Computed values

Te, (0001) film, about 8 Å thick, with Se for the outermost Te by DFT-PBEsol (remark: doubtful) -> mean distance to the nearest neighbour 2.523 Å, distance from a replaced site to the nearest atom of the rest of the film 2.523 Å
Na6PbO5 [I4mm], (100) surface, 7.8 Å film by DFT-PBE -> mean distance to the nearest neighbour 2.205 Å, distance between the film's outermost nuclei 7.637 Å, shortest distance between two atoms 2.119 Å
CoPd₃(111) surface [Pm-3m, no. 221], 8.9 Å film by DFT-PBE -> mean distance to the nearest neighbour 2.641 Å, distance between the film's outermost nuclei 6.731 Å, shortest distance between two atoms 2.620 Å
Ga₄P₂AsSb(11-20) surface [R3m, no. 160], 6.1 Å film by DFT-r2SCAN -> mean distance to the nearest neighbour 2.393 Å, distance between the film's outermost nuclei 4.941 Å, shortest distance between two atoms 2.317 Å
MgZnO₂(010) surface [Cm, no. 8], 6.6 Å film by DFT-PBE -> mean distance to the nearest neighbour 1.925 Å, distance between the film's outermost nuclei 5.031 Å, shortest distance between two atoms 1.879 Å
LaIn₃(111) surface [Pm-3m, no. 221], 13.9 Å film by DFT-PBE -> mean distance to the nearest neighbour 3.313 Å, distance between the film's outermost nuclei 11.13 Å, shortest distance between two atoms 3.213 Å
HfSSe [P3m1, no. 156], sheet, 5 layers by PBE+D3(BJ) -> mean distance to the nearest neighbour 2.580 Å, height between the outermost atoms 26.76 Å, mean spacing of the layers 5.930 Å
ZrVC₂(110) surface [P4/mmm, no. 123], 6.7 Å film by DFT-PBEsol -> mean distance to the nearest neighbour 2.117 Å, distance between the film's outermost nuclei 4.486 Å, shortest distance between two atoms 1.960 Å
MnP-type NiSi [Pnma], (001) surface, 5.5 Å film by DFT-PBEsol -> mean distance to the nearest neighbour 2.229 Å, distance between the film's outermost nuclei 3.932 Å, shortest distance between two atoms 2.206 Å
PdNi₂(11-20) surface [P-3m1, no. 164], 6.6 Å film by DFT-PBE -> mean distance to the nearest neighbour 2.442 Å, distance between the film's outermost nuclei 5.492 Å, shortest distance between two atoms 2.372 Å
MgSiN2 [R3m], (11-20) surface, 4.6 Å film by DFT-PBEsol -> mean distance to the nearest neighbour 1.761 Å, distance between the film's outermost nuclei 3.520 Å, shortest distance between two atoms 1.631 Å
MgO [Fm-3m], (110) surface, 16.4 Å film by DFT-PBEsol -> mean distance to the nearest neighbour 2.068 Å, distance between the film's outermost nuclei 14.81 Å, shortest distance between two atoms 2.007 Å
NbMoSe₄ [Cm, no. 8], sheet, 2 layers by r2SCAN+D3(BJ) -> mean distance to the nearest neighbour 2.546 Å, height between the outermost atoms 9.727 Å, mean spacing of the layers 6.366 Å
La₃Ga(111) surface [Pm-3m, no. 221], 11.4 Å film by DFT-PBE -> mean distance to the nearest neighbour 3.260 Å, distance between the film's outermost nuclei 8.572 Å, shortest distance between two atoms 3.230 Å
MoRu(11-20) surface [P-6m2, no. 187], 4.2 Å film by DFT-PBE -> mean distance to the nearest neighbour 2.540 Å, distance between the film's outermost nuclei 2.540 Å, shortest distance between two atoms 2.502 Å
zinc-blende GaP [F-43m], (110) surface, 13.5 Å film by DFT-PBEsol -> mean distance to the nearest neighbour 2.339 Å, distance between the film's outermost nuclei 11.95 Å, shortest distance between two atoms 2.318 Å
WSiC2 [P63mc], (11-20) surface, 6.2 Å film by DFT-PBE -> mean distance to the nearest neighbour 1.893 Å, distance between the film's outermost nuclei 4.801 Å, shortest distance between two atoms 1.806 Å
W₂Mo(001) surface [I4/mmm, no. 139], 4.7 Å film by DFT-PBEsol -> mean distance to the nearest neighbour 2.646 Å, distance between the film's outermost nuclei 2.868 Å, shortest distance between two atoms 2.646 Å
rhombohedral Bi [R-3m], (11-20) surface, 9.2 Å film by DFT-PBE -> mean distance to the nearest neighbour 3.066 Å, distance between the film's outermost nuclei 6.697 Å, shortest distance between two atoms 3.066 Å
ScSe, (110) film, about 12 Å thick, with P for the outermost Se by DFT-PBE -> mean distance to the nearest neighbour 2.635 Å, height between the outermost atoms 9.848 Å, distance from a replaced site to the nearest atom of the rest of the film 2.565 Å
ScVGe4 [F222], (110) surface, 8.8 Å film by DFT-PBE -> mean distance to the nearest neighbour 2.575 Å, distance between the film's outermost nuclei 8.032 Å, shortest distance between two atoms 2.510 Å
TiTaGe₂Si₂(110) surface [F222, no. 22], 4.2 Å film by DFT-r2SCAN -> mean distance to the nearest neighbour 2.561 Å, distance between the film's outermost nuclei 3.079 Å, shortest distance between two atoms 2.521 Å
ordered chalcopyrite ZnSnP₂(110) surface, 4.0 Å film by DFT-PBEsol -> mean distance to the nearest neighbour 2.354 Å, distance between the film's outermost nuclei 2.570 Å, shortest distance between two atoms 2.300 Å
fcc Co(311) surface, 10.4 Å film by DFT-PBEsol -> mean distance to the nearest neighbour 2.387 Å, distance between the film's outermost nuclei 9.147 Å, shortest distance between two atoms 2.360 Å
TaSiC₂(10-10) surface [P6₃mc, no. 186], 13.9 Å film by DFT-PBE -> mean distance to the nearest neighbour 1.938 Å, distance between the film's outermost nuclei 13.25 Å, shortest distance between two atoms 1.814 Å
MoAg(010) surface [P2₁/m, no. 11], 12.3 Å film by DFT-PBEsol -> mean distance to the nearest neighbour 2.544 Å, distance between the film's outermost nuclei 10.50 Å, shortest distance between two atoms 2.341 Å
Mg₃F₂Br₄(100) surface [I4/mmm, no. 139], 11.8 Å film by DFT-PBE -> mean distance to the nearest neighbour 2.273 Å, distance between the film's outermost nuclei 11.60 Å, shortest distance between two atoms 1.868 Å
CdBe₄Se₅(100) surface [I-4m2, no. 119], 7.4 Å film by DFT-PBEsol -> mean distance to the nearest neighbour 2.222 Å, distance between the film's outermost nuclei 6.405 Å, shortest distance between two atoms 2.159 Å
In₃Al₂PAs₄(11-20) surface [R3m, no. 160], 8.4 Å film by DFT-PBE -> mean distance to the nearest neighbour 2.531 Å, distance between the film's outermost nuclei 7.261 Å, shortest distance between two atoms 2.366 Å
HgZnSe₂(11-20) surface [R3m, no. 160], 6.3 Å film by DFT-PBE -> mean distance to the nearest neighbour 2.492 Å, distance between the film's outermost nuclei 4.775 Å, shortest distance between two atoms 2.423 Å
Pd₃PtTe₄(10-10) surface [P-3m1, no. 164], 7.2 Å film by DFT-PBEsol -> mean distance to the nearest neighbour 2.708 Å, distance between the film's outermost nuclei 5.758 Å, shortest distance between two atoms 2.687 Å
InGaN₂(010) surface [Pmc2₁, no. 26], 5.9 Å film by DFT-PBE -> mean distance to the nearest neighbour 1.974 Å, distance between the film's outermost nuclei 3.791 Å, shortest distance between two atoms 1.935 Å